Computed values

* SrCaHfIrO6 [I-4], +1.5% uniaxial strain along [100]: DFT-PBEsol computed E_g 0.00 eV
* BiNaO2 [P4mm], at 7.5 GPa: HSE06@PBE computed minimum vertical band gap 1.670 eV